Calculated properties

Q: What does DFT-r2SCAN give for Sr5ZnIn4 in P4/mmm?
A: The mean Bader charge (Sr) is 1.27 e, the mean Bader charge (Zn) is -1.22 e and the mean Bader charge (In) is -1.28 e.

Task: estimate the r²SCAN+rVV10 result for C12H24MnN10O8 in P-1.
Answer: mean electron effective mass 6.90 m_e

Q: What does DFT-r2SCAN give for Sr4Ta2O9 in P21/c?
A: The electrons per atom (filled shells, Ta 5d) is 2.4, the band centre from the valence band top (filled shells, Ta 5d) is -3.12 eV, the electrons per atom (filled shells, O 2p) is 5.1 and the band centre from the valence band top (filled shells, O 2p) is -1.67 eV.

Task: estimate the r²SCAN+rVV10 result for RbPSe3 in P3_121.
Answer: electron mass (in the ab plane) 0.64 m_e and electron mass (along c) 0.38 m_e

Task: estimate the DFT-r2SCAN result for CeTcPH in P4/nmm.
Answer: mean interband ε2 from 800 to 2500 nm 27

Task: estimate the DFT-r2SCAN result for ZnIn2Ga9 in P4/mmm.
Answer: unscreened plasma energy of free electrons 8.51 eV, least unscreened plasma energy over polarisations 5.85 eV, lowest plasmon 13.03 eV, plasmonic quality −ε1/ε2 at 633 nm 1.6, sunlight absorbed by an opaque piece 12 % and daylight through a 10 nm film 10 %

Q: What does DFT-r2SCAN give for Zr6AlO in R-3?
A: The unscreened plasma energy of free electrons is 2.54 eV, the least unscreened plasma energy over polarisations is 2.27 eV, the lowest plasmon is 15.38 eV, the plasmonic quality −ε1/ε2 at 633 nm is 0.03, the sunlight absorbed by an opaque piece is 42 % and the daylight through a 10 nm film is 23 %.

Q: What does r²SCAN+rVV10 give for La6As2P3Te in C2/m?
A: The shear modulus is 44.1 GPa, the Young's modulus is 110 GPa, the Poisson ratio is 0.25, the density is 5.71 g/cm³, the hydrostatic bulk modulus is 73.7 GPa and the universal anisotropy index is 0.96.